MACE-MPA-0+D3(BJ) (machine-learned potential) run on cubic perovskite CsCaF3, biaxially strained by -2% in the (001) plane finished: volume per atom = 18.4 Å^3/atom